DFT results

- CdI2-type HfS2, sheet, 1L nanosheet: DFT (PBEsol) m_h* (harmonic average over directions) 0.229 m₀
- PbGa2O4 [#40]: DFT-LDA (remark: doubtful) m_h* (harmonic average over directions) 2.331 m₀
- LaYO2I2 [Imma]: PBE+D3(BJ) (remark: doubtful) m_h* (harmonic average over directions) 0.627 m₀
- Pt3Se2S4, sheet: MS2 (remark: doubtful) m_h* (harmonic average over directions) 0.784 m₀
- ScAlSi2O7 [#5]: MS2 (remark: doubtful) m_h* (harmonic average over directions) 2.635 m₀
- SnGe3S2Se2 [#6]: rVV10 m_h* (harmonic average over directions) 0.577 m₀
- SnO [#31], sheet, 3-layer-thick film: r2SCAN+rVV10 m_h* (harmonic average over directions) 2.220 m₀
- Sb6STe8 [C2/m], sheet, 1 layer: DFT-LDA m_h* (harmonic average over directions) 0.418 m₀